Calculated properties

| Crystal | Case | Method | Remark | Result |
|---|---|---|---|---|
| *TaBr5 → *TaBr4 + *Br on TaSi2(10-12) (Si-terminated) | - | harmonic transition-state theory on optB88-vdW//rev-vdW-DF2 | the same calculation in rev-vdW-DF2 missed its lab check on barriers | log10 of the forward rate coefficient in s⁻¹ at 200 °C 11.1; log10 of the forward rate coefficient in s⁻¹ at 300 °C 11.4; log10 of the forward rate coefficient in s⁻¹ at 400 °C 11.5; log10 of the site-normalized backward rate constant in s⁻¹ at unit coverages, 300 °C 3.8; common logarithm of the reaction probability per molecule striking the surface from the gas at 300 °C 0.0 |
| conversion of adsorbed RuHF4 and adsorbed hydrogen into adsorbed RuF4 and adsorbed H2 on Ru(0001) | - | harmonic transition-state theory on optB88-vdW//rev-vdW-DF2 | the same calculation in rev-vdW-DF2 missed its lab check on barriers; a much lower path may exist; DFT didn't follow the whole path | log10 of the forward rate constant in site⁻¹ s⁻¹ at 200 °C and unit coverages -0.3; log10 of the forward rate constant in site⁻¹ s⁻¹ at 300 °C and unit coverages 2.1; log10 of the forward rate constant in site⁻¹ s⁻¹ at 400 °C and unit coverages 3.7; log10 of the site-normalized backward rate constant in s⁻¹ at unit coverages, 300 °C 3.1 |
| SiH2* → SiH* + H* on the Si-terminated (10-11) surface of hexagonal MoSi2 | - | harmonic transition-state theory on r²SCAN+rVV10//rev-vdW-DF2 | the same calculation in rev-vdW-DF2 missed its lab check on barriers; no saddle was found on the path | log10 of the forward rate coefficient in s⁻¹ at 200 °C 12.9; log10 of the forward rate coefficient in s⁻¹ at 300 °C 13.0; log10 of the forward rate coefficient in s⁻¹ at 400 °C 13.1; log10 of the site-normalized backward rate constant in s⁻¹ at unit coverages, 300 °C 7.9 |
| AlH(CH3)2Cl* + Rh(CO)2* → Al(CH3)2Cl* + RhH(CO)2* on RhAl(110) (Al/Rh termination) | - | harmonic transition-state theory on rev-vdW-DF2 | this method missed its lab check on barriers; a bond is so stretched that an adsorbate may be little more than its pieces; the saddle has no imaginary mode on a rigid slab; the barrier may be far too high, as the path may not begin at the reactant's lowest pose | log10 of the forward rate constant in site⁻¹ s⁻¹ at 200 °C and unit coverages 2.6; log10 of the forward rate constant in site⁻¹ s⁻¹ at 300 °C and unit coverages 4.3; log10 of the forward rate constant in site⁻¹ s⁻¹ at 400 °C and unit coverages 5.5 |
| the reaction AlH(CH3)Cl* → AlH(CH3)* + Cl* on Al-terminated RuAl(100) | - | harmonic transition-state theory on rev-vdW-DF2 | this method missed its lab check on barriers | log10 of the forward rate coefficient in s⁻¹ at 200 °C 6.5; log10 of the forward rate coefficient in s⁻¹ at 300 °C 7.7; log10 of the forward rate coefficient in s⁻¹ at 400 °C 8.5; log10 of the site-normalized backward rate constant in s⁻¹ at unit coverages, 300 °C 11.8; common logarithm of the reaction probability per molecule striking the surface from the gas at 300 °C 0.0 |
| dissociation of CF3CO* into CF3* and CO* on the Rh(111) surface precovered with CO at 4.0 nm⁻² | periodic surface cell of 1.01 square nanometres | harmonic transition-state theory on r²SCAN+rVV10//rev-vdW-DF2 | the same calculation in rev-vdW-DF2 missed its lab check on clean surfaces' barriers; the slab's lower magnetic state isn't used | log10 of the forward rate coefficient in s⁻¹ at 200 °C -1.4; log10 of the forward rate coefficient in s⁻¹ at 300 °C 1.2; log10 of the forward rate coefficient in s⁻¹ at 400 °C 3.1; log10 of the site-normalized backward rate constant in s⁻¹ at unit coverages, 300 °C -7.0 |
| the reaction C2H4* → 2 CH2* on Si-terminated NiSi2(111) | - | harmonic transition-state theory on RPBE//rev-vdW-DF2 | the barrier may be too low, as DFT didn't follow the whole path | log10 of the forward rate coefficient in s⁻¹ at 200 °C -5.4; log10 of the forward rate coefficient in s⁻¹ at 300 °C -2.2; log10 of the forward rate coefficient in s⁻¹ at 400 °C 0.1; log10 of the site-normalized backward rate constant in s⁻¹ at unit coverages, 300 °C 6.3; common logarithm of the reaction probability per molecule striking the surface from the gas at 300 °C -14.6 |
| conversion of adsorbed HCOOH and adsorbed oxygen into adsorbed HCOO and adsorbed OH on W(110) | - | harmonic transition-state theory on optB88-vdW//rev-vdW-DF2 | the same calculation in rev-vdW-DF2 missed its lab check on barriers | log10 of the forward rate constant in site⁻¹ s⁻¹ at 200 °C and unit coverages 8.9; log10 of the forward rate constant in site⁻¹ s⁻¹ at 300 °C and unit coverages 9.6; log10 of the forward rate constant in site⁻¹ s⁻¹ at 400 °C and unit coverages 10.1; log10 of the site-normalized backward rate constant in s⁻¹ at unit coverages, 300 °C 11.2 |
| reaction cyclo[CH2CH2CH2CH2CH2]* → cyclo[CH2CH2CH2CH2CH]* + H* on Si-terminated C49-TiSi2(021) (axes a < c < b) | - | harmonic transition-state theory on RPBE//rev-vdW-DF2 | the reactant is unbound in this method, so this means little | log10 of the forward rate coefficient in s⁻¹ at 200 °C -4.0; log10 of the forward rate coefficient in s⁻¹ at 300 °C -1.2; log10 of the forward rate coefficient in s⁻¹ at 400 °C 0.8 |
| H loss from adsorbed CHNH2 to give CHNH* and H* on β-Mo2N(001) with Mo/N termination | - | harmonic transition-state theory on optB88-vdW//rev-vdW-DF2 | the same calculation in rev-vdW-DF2 missed its lab check on barriers | log10 of the forward rate coefficient in s⁻¹ at 200 °C 6.4; log10 of the forward rate coefficient in s⁻¹ at 300 °C 7.6; log10 of the forward rate coefficient in s⁻¹ at 400 °C 8.4; log10 of the site-normalized backward rate constant in s⁻¹ at unit coverages, 300 °C 0.7 |
| AlH(CH3)2F* → Al(CH3)2F* + H* on Al/Ir-terminated IrAl(110) | - | harmonic transition-state theory on optB88-vdW//rev-vdW-DF2 | the same calculation in rev-vdW-DF2 missed its lab check on barriers; a bond is so stretched that an adsorbate may be little more than its pieces | log10 of the forward rate coefficient in s⁻¹ at 200 °C 12.1; log10 of the forward rate coefficient in s⁻¹ at 300 °C 12.3; log10 of the forward rate coefficient in s⁻¹ at 400 °C 12.5 |
| surface reaction C2H5_ads → C2H4_ads + H_ads on single-crystal Mo(110) | - | harmonic transition-state theory on r²SCAN+rVV10//rev-vdW-DF2 | the same calculation in rev-vdW-DF2 missed its lab check on barriers | log10 of the forward rate coefficient in s⁻¹ at 200 °C 10.5; log10 of the forward rate coefficient in s⁻¹ at 300 °C 11.0; log10 of the forward rate coefficient in s⁻¹ at 400 °C 11.3; log10 of the site-normalized backward rate constant in s⁻¹ at unit coverages, 300 °C 4.7 |
| reaction Nb(N(CH3)2)2* → Nb(N(CH3)2)* + N(CH3)2* on Si-terminated NbSi2(10-12) | - | harmonic transition-state theory on rev-vdW-DF2 | this method missed its lab check on barriers | log10 of the forward rate coefficient in s⁻¹ at 200 °C 8.5; log10 of the forward rate coefficient in s⁻¹ at 300 °C 9.5; log10 of the forward rate coefficient in s⁻¹ at 400 °C 10.2; log10 of the site-normalized backward rate constant in s⁻¹ at unit coverages, 300 °C 6.7 |
| conversion of adsorbed Ir(C2H5)F5 and adsorbed hydrogen into adsorbed IrF5 and adsorbed C2H6 on Ir(111) | - | harmonic transition-state theory on rev-vdW-DF2 | this method missed its lab check on barriers; the saddle is only one stage's, and another may be higher; DFT didn't follow the whole path; further bonds break past the saddle | log10 of the forward rate constant in site⁻¹ s⁻¹ at 200 °C and unit coverages 0.7; log10 of the forward rate constant in site⁻¹ s⁻¹ at 300 °C and unit coverages 2.8; log10 of the forward rate constant in site⁻¹ s⁻¹ at 400 °C and unit coverages 4.3; log10 of the site-normalized backward rate constant in s⁻¹ at unit coverages, 300 °C 0.4 |
| the reaction Ti(CH3)(NH2)Cl3* → Ti(CH3)(NH)Cl3* + H* on N/Ti-terminated TiN(100) | - | harmonic transition-state theory on optB88-vdW//rev-vdW-DF2 | the same calculation in rev-vdW-DF2 missed its lab check on barriers | log10 of the forward rate coefficient in s⁻¹ at 200 °C -0.6; log10 of the forward rate coefficient in s⁻¹ at 300 °C 1.7; log10 of the forward rate coefficient in s⁻¹ at 400 °C 3.4; log10 of the site-normalized backward rate constant in s⁻¹ at unit coverages, 300 °C 6.9 |
| reaction Ni(iPr-dad)* → Ni(CH3CH(CH3)NCHCHNC(CH3)CH3)* + H* on Ni/Si-terminated NiSi(111) | iPr-dad: 1,4-diisopropyl-1,4-diazabutadiene | harmonic transition-state theory on rev-vdW-DF2 | this method missed its lab check on barriers; the barrier may be far too high, as the path may not begin at the reactant's lowest pose | log10 of the forward rate coefficient in s⁻¹ at 200 °C 4.3; log10 of the forward rate coefficient in s⁻¹ at 300 °C 5.8; log10 of the forward rate coefficient in s⁻¹ at 400 °C 6.8; log10 of the site-normalized backward rate constant in s⁻¹ at unit coverages, 300 °C 5.0 |
| adsorbed NH splitting into H* and N* on Si-terminated MnP-type RhSi(011) (cell axes ordered b < a < c) | - | harmonic transition-state theory on RPBE//rev-vdW-DF2 | - | log10 of the forward rate coefficient in s⁻¹ at 200 °C -3.9; log10 of the forward rate coefficient in s⁻¹ at 300 °C -0.9; log10 of the forward rate coefficient in s⁻¹ at 400 °C 1.2; log10 of the site-normalized backward rate constant in s⁻¹ at unit coverages, 300 °C 3.2 |
| transfer of C2H5 from adsorbed Al(C2H5) to the Al/Co-terminated CoAl(110) surface, leaving Al* | - | harmonic transition-state theory on r²SCAN+rVV10//rev-vdW-DF2 | the same calculation in rev-vdW-DF2 missed its lab check on barriers; the slab's lower magnetic state isn't used | log10 of the forward rate coefficient in s⁻¹ at 200 °C -1.8; log10 of the forward rate coefficient in s⁻¹ at 300 °C 0.6; log10 of the forward rate coefficient in s⁻¹ at 400 °C 2.3; log10 of the site-normalized backward rate constant in s⁻¹ at unit coverages, 300 °C 5.7 |
| elementary step Ta(C2H5)Br4* + * → TaBr4* + C2H5* on Al-terminated Al3Ta(110) | - | harmonic transition-state theory on rev-vdW-DF2 | this method missed its lab check on barriers; the barrier may be too low, as DFT didn't follow the whole path | log10 of the forward rate coefficient in s⁻¹ at 200 °C 11.0; log10 of the forward rate coefficient in s⁻¹ at 300 °C 11.3; log10 of the forward rate coefficient in s⁻¹ at 400 °C 11.6; log10 of the site-normalized backward rate constant in s⁻¹ at unit coverages, 300 °C 1.0 |
| reaction Ni(Me-amd)* → Ni* + Me-amd* on Ni(111) | Me-amd: N,N'-dimethylacetamidinate | harmonic transition-state theory on RPBE//rev-vdW-DF2 | - | log10 of the forward rate coefficient in s⁻¹ at 200 °C 9.6; log10 of the forward rate coefficient in s⁻¹ at 300 °C 10.2; log10 of the forward rate coefficient in s⁻¹ at 400 °C 10.6; log10 of the site-normalized backward rate constant in s⁻¹ at unit coverages, 300 °C 11.3 |
| dissociation of Al(acac)I2* into AlI2* and acac* on Al/Ni-terminated NiAl(110) | acac: acetylacetonate | harmonic transition-state theory on rev-vdW-DF2 | this method missed its lab check on barriers; the path may rise further; only an estimate, as no saddle converged; further bonds break past the saddle | log10 of the forward rate coefficient in s⁻¹ at 200 °C 6.9; log10 of the forward rate coefficient in s⁻¹ at 300 °C 8.0; log10 of the forward rate coefficient in s⁻¹ at 400 °C 8.8; log10 of the site-normalized backward rate constant in s⁻¹ at unit coverages, 300 °C 7.0; common logarithm of the reaction probability per molecule striking the surface from the gas at 300 °C -3.3 |
| Co(CO)2* → Co(CO)* + CO* on Co/Si-terminated CoSi2(110) | - | harmonic transition-state theory on r²SCAN+rVV10//rev-vdW-DF2 | the same calculation in rev-vdW-DF2 missed its lab check on barriers; no saddle was found on the path | log10 of the forward rate coefficient in s⁻¹ at 200 °C 11.4; log10 of the forward rate coefficient in s⁻¹ at 300 °C 11.8; log10 of the forward rate coefficient in s⁻¹ at 400 °C 12.1; log10 of the site-normalized backward rate constant in s⁻¹ at unit coverages, 300 °C -1.5 |
| *AlH(CH3)Cl → *Al(CH3)Cl + *H on Al3Ti(110) (Al-terminated) | - | harmonic transition-state theory on rev-vdW-DF2 | this method missed its lab check on barriers | log10 of the forward rate coefficient in s⁻¹ at 200 °C 10.0; log10 of the forward rate coefficient in s⁻¹ at 300 °C 10.7; log10 of the forward rate coefficient in s⁻¹ at 400 °C 11.2; log10 of the site-normalized backward rate constant in s⁻¹ at unit coverages, 300 °C 10.3; common logarithm of the reaction probability per molecule striking the surface from the gas at 300 °C 0.0 |
| CH2CH* -> CH2C* + H* on PtSi(011) with Si termination, in the b < a < c setting | - | harmonic transition-state theory on RPBE//rev-vdW-DF2 | - | log10 of the forward rate coefficient in s⁻¹ at 200 °C -6.7; log10 of the forward rate coefficient in s⁻¹ at 300 °C -3.2; log10 of the forward rate coefficient in s⁻¹ at 400 °C -0.7 |
| Hf(NH2)I2* → Hf(NH)I2* + H* on Hf/N-terminated HfN(100) | - | harmonic transition-state theory on r²SCAN+rVV10//rev-vdW-DF2 | the same calculation in rev-vdW-DF2 missed its lab check on barriers; the program warned about an electronic state; the barrier may be too low, as DFT didn't follow the whole path | log10 of the forward rate coefficient in s⁻¹ at 200 °C 7.4; log10 of the forward rate coefficient in s⁻¹ at 300 °C 8.4; log10 of the forward rate coefficient in s⁻¹ at 400 °C 9.1; log10 of the site-normalized backward rate constant in s⁻¹ at unit coverages, 300 °C 1.6 |